Calculated properties

With MACE-MPA-0 (machine-learned potential), we obtain for Bi4As2TeSe3 (space group Cm) a lowest zone-centre optic mode frequency (negative when imaginary) of 31.76 cm^-1.
With TPSS, we obtain for CrVMoNbC₂ (space group #99) an average DOS within approximately ±0.4 eV of the Fermi level of 0.601 states/eV per atom.